Simulation summary

RbTiO(AsO4) (Pna21) was studied in B3LYP, where its formation energy equals -2.31 eV per atom.